[HSE06] hexagonal boron nitride, H_i-H_i associate, at the measured lattice, charge +1, spin 1/2, about Cs symmetry, nucleus: B with 3 N at 1.44 to 1.45 Å, 3.03 Å from the atom with the most spin, mean of 2 alike (remark: this charge is never the stable one; in a test radical the isotropic part was over 25% off the all-electron value): ¹¹B isotropic HFCC = -5.42 MHz, A_dip(¹¹B) (A∥ = A_iso + 2A_dip) = 0.97 MHz